Calculations on Ar (Pm-3n) (at a pressure of 3 GPa) with vdW-DF2 yield a volume per atom of 28.4 Å^3/atom.